First-principles data

When the band of the bend of OH bonded to Hf and Si (the lower in wavenumber of 2 such; one mode per cell) at the reacting site after the step (O)2HfCl2* + H2O → (O)2HfCl(OH)* + HCl (earlier: HfCl4 binds at O-H and loses Cl as HCl, then the grafted group loses Cl as HCl to another O-H) on amorphous SiO2 with 4.1 OH per nm² (1.5 nm² cell) is calculated with rev-vdW-DF2 (remark: such values missed their lab check in r2SCAN+rVV10; one small patch, and a learned potential made the glass; the product may have lower forms; less sure, as it couples to atoms that were held), the harmonic vibrational wavenumber ν̃ is 492 cm⁻¹.